Simulation summary

- β-Si3N4(0001) with 6.0 NH2 and 6.0 NH per nm², reaction Ta-N-H* + Si2Cl6 → Ta-N-Si(SiCl3)Cl2* + HCl (next cycle's ligand exchange; following N-H* + TaCl5 → N-TaCl4* + HCl and then N-TaCl4* + NH3 → N-TaCl3(NH2)* + HCl and then N-TaCl3(NH2)* + NH3 → N-TaCl2(NH2)2* + HCl and then N-TaCl2(NH2)2* + NH3 → N-TaCl(NH2)3* + HCl and then N-TaCl(NH2)3* + NH3 → N-Ta(NH2)4* + HCl; the grafted Ta is bonded to one NH of the surface; SiCl3 = trichlorosilyl), 1.50 nm² cell: r2SCAN+rVV10 (remark: not checked against measurements; other bonds change too) reaction energy (from the separated reactants to the separated products) -0.43 eV, reaction energy (from the separated reactants to the adsorbed products, before desorption) -1.51 eV, desorption energy of the gaseous product 1.08 eV
- elementary step Ru(C2H5)F4* + H* → RuF4* + C2H6* on Al/Ru-terminated RuAl(110): r2SCAN+rVV10//rev-vdW-DF2 (remark: this method puts whole depositions too far uphill; the energy of spin polarization is rev-vdW-DF2's; the slab's lower magnetic state isn't used) reaction energy (each species adsorbed separately) -0.04 eV